1. FeHf2O5 (space group Cmcm): PBE+U magnetic moment per atom 0.50 μB/atom
2. wurtzite zinc(II) sulfide (space group P63mc, No. 186), starting from the wurtzite structure: PET-MAD-S 1.6 (machine-learned potential) formation energy -1.02 eV per atom [observed: ZnS (phase not stated): formation enthalpy -49.17 kcal/mol (298 K)]
3. SnCaH4 (space group P-6m2, No. 187): PET-MAD-S 1.6 (machine-learned potential) (remark: doubtful: it relaxed to a cell whose proportions differ from the given one's by over 8%) wavenumber of the lowest-lying optical phonon at the Brillouin zone centre (negative if imaginary) -393.4 cm-1
4. Ca2SnZrO6 (space group Fm-3m): PET-MAD-S 1.6+D3(BJ) (machine-learned potential) wavenumber of the lowest-lying optical phonon at the Brillouin zone centre (negative if imaginary) -238.3 cm-1
5. ScIn3N4 (space group Pm, No. 6), lattice parameters set to In3AlN4 values: PET-OMat-S (machine-learned potential) bulk modulus 171 GPa
6. TiZr4HfN6 (space group Cm, No. 8), biaxial ε∥ = -2.4%, (100) plane: GGA-PBEsol near-Fermi-level density of states (DOS, window half-width ≈ 0.4 eV) 0.293 states/eV per atom
7. GeBiSbTe4, sheet: optB88-vdW (remark: doubtful) CBM depth below vacuum 5.12 eV
8. InB2N2P (space group P3m1, No. 156): r²SCAN formation energy -0.01 eV per atom